Calculated properties

## hexagonal GaN, defect pair of substitutional germanium on the gallium site and substitutional lithium on the gallium site (GeGa–LiGa), charge 0, spin 1/2, about Cs symmetry
DD-PBE0 on HSE06 geometries results
summed spin population Σρ(Ga): -0.01 electrons
summed spin population Σρ(Ge): 0.00 electrons
summed spin population Σρ(Li): 0.02 electrons
summed spin population Σρ(N): 0.99 electrons